Computed values

compound & case & method & remark & harmonic wavenumber [cm^-1] \\
\hline
α-cristobalite SiO2(101) surface with 4.9 single silanol groups per nm² & gain peak (mostly the bend of OH bonded to Hf and Si) in the infrared difference spectrum (after less before, reacting groups only, field normal to the surface, 20 cm-1 line width) of the step O-HfI3* + H2S → O-HfI2(SH)* + HI (earlier: HfI4 binds at O-H and loses I as HI), cell area 1.6 nm² & r2SCAN+rVV10 & such values missed their lab check in r2SCAN+rVV10; the product may have lower forms & 1088 \\